DFT results

Q: What does GGA-PBE give for NiCoAsP [P3m1] (3/3 SL)?
A: The near-Fermi-level density of states (DOS, window half-width ≈ 0.4 eV) is 0.621 states/eV per atom.

Q: What does GGA-PBEsol give for HfZrV2Si2Ge2 [Pmm2] (2 + 2 superlattice)?
A: The near-Fermi-level density of states (DOS, window half-width ≈ 0.4 eV) is 0.796 states/eV per atom.

Q: What does GGA-PBEsol give for AgGaSTe [P3m1]?
A: The near-Fermi-level density of states (DOS, window half-width ≈ 0.4 eV) is 0.372 states/eV per atom.

Q: What does revPBE give for PtPd [P4/nmm] (2/2 SL) (remark: doubtful)?
A: The near-Fermi-level density of states (DOS, window half-width ≈ 0.4 eV) is 1.626 states/eV per atom.